Simulation summary

When W at the Σ5 (310)[001] symmetric tilt grain boundary in fcc Rh (substituting for Rh 2.9 Å from the boundary plane, one solute atom per 0.91 nm²) is calculated with r2SCAN meta-GGA (remark: this method missed its lab check), the segregation energy from a substitutional site in bulk Rh (negative if bound) is 0.05 eV.